Simulation summary

We ran HSE on CuGaI4 (I-4) and found that its E_form is -0.6 eV/atom.